Formula; Case; Theory; Remark; Si–F distance (attacked atom to leaving atom) [Å]; Si···N separation of the attacked centre and the guest molecule's N [Å]; r(N_mol···H_transferred) [Å]; Distance of the transferred hydrogen atom from the leaving fluorine atom [Å]
fluorinated silicate glass (SiOF) containing 7 at.% F (Si₃₆F₈O₆₈ cell); reaction Si-F + NH3 → Si-NH2 + HF of one molecule with one Si-F bond, at one 1.58 Å bond picked for a low transition state, with the attacked Si bonded to F at 1.58, O at 1.60, O at 1.61 and O at 1.62 Å, and the leaving F to Si at 1.58 Å, the 2nd of 2 such, with the molecule beside it, before it reacts; r²SCAN+rVV10; the glass is a bond-switching model; 1.62; 2.02; 1.02; 2.64